Li4RuIrO6 (space group C2) | r2SCAN | largest spin moment within a sphere 1.42 μB
FeGeF4 (space group C2/c) | r2SCAN+U+rVV10 | largest spin moment within a sphere 3.38 μB
La2CoIr3P4 (space group P-4m2) | r2SCAN | largest spin moment within a sphere 1.36 μB
K2ReI2Cl4 (space group I4/mmm) | r2SCAN+rVV10 | largest spin moment within a sphere 1.81 μB
MoFe3Ir12 (space group P4/mmm) | r2SCAN | largest spin moment within a sphere 3.30 μB
L21 Ir2MnAl | r2SCAN | largest spin moment within a sphere 3.77 μB
FeRu6P4 (space group P-6m2) | r2SCAN | largest spin moment within a sphere 3.50 μB
Rb2MnNp3S8 (space group R3m) | r2SCAN+rVV10 | largest spin moment within a sphere 4.39 μB
NbFe3Al2 (space group C2/m) | r2SCAN | largest spin moment within a sphere 2.29 μB
Co8IrS8 (space group Fm-3m) | r2SCAN | largest spin moment within a sphere 0.43 μB
Rb4YNp3O12 (space group I4/mmm) | r2SCAN+U | largest spin moment within a sphere 1.72 μB
LiNiP4O12 (space group Cc) | r2SCAN+U | largest spin moment within a sphere 1.09 μB | best other order less best altermagnet -0.2 meV per magnetic atom
CuMgFeF6 (space group P42nm) | r2SCAN+U | largest spin moment within a sphere 3.57 μB | best other order less best altermagnet -14 meV per magnetic atom
GdCuO2 (space group P63/mmc) | r2SCAN | largest spin moment within a sphere 6.86 μB | best other order less best altermagnet -4.2 meV per magnetic atom
Ba2BiFeO6 (space group Fm-3m) | r2SCAN+U | largest spin moment within a sphere 3.93 μB
CsVOF3 (space group Pbam) | r2SCAN+U | largest spin moment within a sphere 0.73 μB | best other order less best altermagnet -7.4 meV per magnetic atom